DFT results

With r2SCAN meta-GGA, we obtain for migration of the He interstitial in AlIr in Pm3̄m, #221 (at the highest saddle for diffusion in three dimensions, He next to 2 Al and 2 Ir) (remark: the real crystal is probably full of vacancies, unlike this ideal one) a shortest He-Al interatomic distance of 1.79 angstrom, a shortest He-Ir interatomic distance of 2.00 angstrom, a He offset from the nearest ideal Al position of 1.56 angstrom and a site-to-site distance d for the He jump of 1.93 angstrom.